Simulation summary

With RPBE on rescaled r2SCAN geometries, we obtain for a free-standing 0.62 nm diameter [100] nanowire of TaC (Fm-3m) (12 atoms per repeat, as Ta6C6) (remark: not checked against measurements) an E − E<sub>bulk</sub> per atom at 0 K of 0.947 eV per atom and an effective surface energy γ<sub>eff</sub> at 0 K (excess energy per nominal area) of 2.07 J/m². With r2SCAN meta-GGA, we obtain for interfacial diffusion of S along the Ti-terminated Rh(111)–TiN(111) coincidence boundary (commensurate 16:13 interface supercell, rotated 13.9°, TiN strained -0.4%/-0.4%) (remark: this method missed its lab check; an idealized interface) an E<sub>segr</sub> vs the solute in its ground-state site in bulk Rh (<0 = bound) of -0.74 eV. With rev-vdW-DF2, we obtain for AlH(CH<sub>3</sub>)(a) → AlH(a) + CH<sub>3</sub>(a) at the Al-terminated NiAl(100) surface (remark: this method missed its lab check) an activation barrier relative to the adsorbed reactant of 0.72 eV. Calculations on polar orthorhombic (Pca21) ZrO<sub>2</sub> with La on 6.25% of the cation sites and Cl on 3.12% of the anion sites (zero pressure, one Zr<sub>30</sub>La<sub>2</sub>O<sub>62</sub>Cl<sub>2</sub> SQS) with DFT (PBEsol) yield an orientationally averaged static dielectric constant, clamped cell of 27.7, a static dielectric constant along the long a axis at fixed strain of 24.0, an ε<sub>22</sub>^S (static) of 30.1 and an ε<sub>c</sub> at fixed strain (static, polar axis) of 29.1. Calculations on the (As<sub>Si</sub> + F<sub>i</sub>) complex in diamond cubic silicon (net magnetization 0 μB (q = +2), 1 μB (q = +1)) with r2SCAN meta-GGA (remark: one charge is never the lowest (negative U); the pair isn't bound at some charges; such energies were too low in their lab check) yield a vertical excitation energy from the defect level to the CBM, initial charge state +1 of 0.54 eV and an E<sub>em</sub> for hole capture at q = +1 (vertical, if radiative) of 0.24 eV. Calculations on an S atom (bonded to H and C, and to Al of the surface; accepting an H bond from O, donating an H bond to O) of intact adsorbed EtSH on α-Al<sub>2</sub>O<sub>3</sub> with a hydroxylated (1-102) facet carrying terminal OH at 4.1 nm⁻² and bridged OH at 4.1 nm⁻² (θ = 0.82 nm⁻²) with PBEsol ΔSCF on r2SCAN+rVV10 geometries (remark: its lab check passed, but had no case like this; at best metastable, as a reacted form is lower) yield a S 2p3/2 BE (vs. E<sub>vac</sub> of the adsorbate-free surface, one-point calibration to experiment) of 167.81 eV. With r2SCAN meta-GGA, we obtain for a Zn atom (bonded to 4 O; 2.16 Å from the defect) at an O vacancy holding one H (charge +1; as H on metal; the missing O was bonded to 1 In and 3 Zn; nearest metals In at 1.8 Å, Zn at 2.1 Å, Zn at 2.2 Å, Zn at 2.2 Å and In at 3.3 Å) in a-InZnO (In:Zn = 1:3) (remark: not checked against measurements; a learned potential made the glass; without the cell's charged background, about 0.2 eV higher per unit of positive charge; with the core hole its sign may differ) an initial-state ΔBE(Zn 1s) vs. the Zn mean in the defect-free film of -0.41 eV and an initial-state Zn 1s core-level shift (CLS) from the same atom's binding energy in the pristine structure of -0.20 eV. With HSE06 hybrid DFT, we obtain for a Sc<sub>Zr</sub> center in monoclinic zirconium oxide (remark: a further charge may be stable; not checked against measurements) a maximum stable charge state, q<sub>max</sub> of 1 e and a minimum stable charge state of -1 e.